Compound  Theory  Remark  Result
HF with added CF₃CO₂H (5000 Pa, 200 °C)  B3LYP-D3(BJ)  the pressure is the additive's, beside 1,000 Pa of HF  helper saddle energy (nitride) -0.46 eV
HF in the presence of CC(F)(F)C(=O)O at a temperature of 250 °C and a pressure of 10000 Pa  Ours   (PBE-D3)  the pressure is the additive's, beside 1,000 Pa of HF  helper saddle energy (nitride) -0.55 eV; additive's share of the nitride etching rate 0.60; ETS (additive-assisted, on oxide) 0.01 eV; log10 selectivity towards nitride 3.31